Calculated properties

- gaseous Ta(SiCl3)Cl4, name: tetrachloro(trichlorosilyl)tantalum: binary-encounter-Bethe (BEB) theory on Hartree-Fock orbitals with an ωB97M-V threshold (remark: not checked against measurements; Hartree-Fock's electronic state may differ from DFT's) ionization rate constant Kiz for Maxwellian electrons at Te = 2 eV 3.8e-16 m³/s, ionization rate constant Kiz for Maxwellian electrons at Te = 3 eV 3.8e-15 m³/s, ionization rate constant Kiz for Maxwellian electrons at Te = 5 eV 3e-14 m³/s, ionization rate constant Kiz for Maxwellian electrons at Te = 10 eV 1.7e-13 m³/s